## AlAuNb [P-6m2], (11-20) slab, 8.7 Å thick
MS-B86bl results
electronic DOS in a window of about ±0.2 eV centered on the Fermi energy: 0.508 states/eV per atom

## Cr3N [P6322], (11-20) slab, 4.6 Å thick
GGA-PBEsol results
remark: doubtful: this method may have relaxed the cell to another structure than the given one
electronic DOS in a window of about ±0.2 eV centered on the Fermi energy: 0.785 states/eV per atom

## AlAu2Hf [P63/mmc]
WC results
electronic DOS in a window of about ±0.2 eV centered on the Fermi energy: 0.451 states/eV per atom

## LaRhGa [P4/nmm]
HSE06 results
electronic DOS in a window of about ±0.2 eV centered on the Fermi energy: 0.622 states/eV per atom

## CoGe2NiSc [I-4m2], (100) slab, 7.6 Å thick
LDA results
electronic DOS in a window of about ±0.2 eV centered on the Fermi energy: 0.611 states/eV per atom
maximum local spin moment: 0.001 Bohr magnetons

## V2Mo [I4/mmm], (110) surface, 10.6 Å film
r²SCAN+SOC results
electronic DOS in a window of about ±0.2 eV centered on the Fermi energy: 1.014 states/eV per atom

## AgAl2Co [Fm-3m], (110) slab, 6.4 Å thick
TASK results
electronic DOS in a window of about ±0.2 eV centered on the Fermi energy: 0.477 states/eV per atom

## CoNi2Si6 [C2/m], (100) slab, 5.7 Å thick
GGA-PBEsol results
remark: doubtful
electronic DOS in a window of about ±0.2 eV centered on the Fermi energy: 0.483 states/eV per atom